Calculated properties

r²SCAN+D3(BJ) predicts that BTeF [P3m1] (remark: doubtful) has a harmonic average of the effective mass of holes over crystal directions of 0.262 mₑ. RPA@PBEsol predicts that IrSF [P3m1] (remark: doubtful: it includes the strain energy of another functional's geometry) has an enthalpy of formation of -0.8 eV/atom.